Calculated properties

Substitutional vanadium on the Cr site (site 2 of 2) in LaCr$_4$Se$_8$ (space group R$\bar{3}$m) (1 in every 8 substituted) was studied in PBEsol, where its lattice constant a equals 7.213 Å, its lattice constant c equals 20.29 Å, its mean distance from the doped site to its 6 nearest neighbours equals 2.533 Å and its change in volume per atom equals 0.007 %.
Within r²SCAN, a Rh$_\text{Ta}$ center in tantala (Ta$_2$O$_5$) (space group Pmmn) (dopant: Rh, 25%) is found to have a lattice constant a of 3.860 Å, a lattice constant b of 12.82 Å, a lattice constant c of 3.825 Å, a mean distance from the doped site to its 6 nearest neighbours of 1.954 Å and a change in volume per atom of -2.133 %.
Within r²SCAN, a Ni$_\text{V}$ center in HfV$_2$H$_4$ (space group I4$_1$/a) (dopant: Ni, 12.5%) is found to have a lattice constant a of 5.362 Å, a lattice constant c of 7.806 Å, a mean distance from the doped site to its 4 nearest neighbours of 1.669 Å and a change in volume per atom of -1.052 %.
Within PBEsol, a Cu$_\text{Co}$[0] center in CoNi$_3$Cu$_4$ (space group P4mm) (32-atom supercell, referenced to the pure elements) is found to have a formation energy of -0.22 eV.
Within HSE12s, the (110) surface of Mg3BN3 (space group P4/mmm) (6.5 Å film) is found to have an electron affinity of 2.83 eV.
Within PBEsol+DMFT, iron dinitride (FeN$_2$) (space group Pnnm) is found to have a largest lasting moment of a d shell in the paramagnet of 0.641 μB and a largest instantaneous moment of a d shell of 1.703 μB.
Within r²SCAN+D4, Cd$_2$Zn$_3$S$_2$Se$_3$ (space group R3m) is found to have a mean electron effective mass of 0.14 m_e.
The (100) surface of Mn$_5$Ge (space group Cmmm) (thickness t = 7.4 Å) was studied in r²SCAN (remark: doubtful), where its work function equals 4.58 eV.
Within HSE06, Zr$_3$C$_2$ (space group R$\bar{3}$m) is found to have a density of states within about 0.2 eV of the Fermi level of 0.332 states/eV per atom.
YSc4AlN6 (space group Cm) was studied in r²SCAN0, where its calculated widest gap near the Fermi level equals 2.229 eV and its calculated gap between filled and empty levels equals 2.229 eV.
KLiTa$_2$O$_6$ (space group R3) was studied in r²SCAN50, where its calculated band gap equals 7.56 eV.
KLiCu$_2$Br$_4$ (space group I222) was studied in LDA, where its hole mass (harmonic mean over directions) equals 1.311 m_e.
Within PBEsol, the (10$\bar{1}$0) surface of Li$_3$LaAs$_2$ (space group P$\bar{3}$m1) (thickness t = 7.5 Å) is found to have a surface energy of 1.17 J/m2.
Substitutional vanadium on the Cr site in Rb$_2$NaCrCl$_6$ (space group Fm$\bar{3}$m) (1 in every 4 substituted) was studied in r²SCAN (remark: doubtful: it includes the strain energy of another functional's geometry), where its substitution energy equals -0.24 eV.
TaNb$_3$Ru$_2$ (space group Amm2) was studied in vdW-DF3-opt2 (remark: doubtful: the average over energy may be far from the value at the Fermi level itself, and can even change the other way), where its density of states within about 0.4 eV of the Fermi level equals 0.874 states/eV per atom.
The (001) surface of Ta$_4$Au (space group Fmmm) (thickness t = 11.3 Å) was studied in r²SCAN, where its mean distance to the nearest neighbour equals 2.786 Å, its distance between the film's outermost nuclei equals 8.873 Å and its shortest distance between two atoms equals 2.771 Å.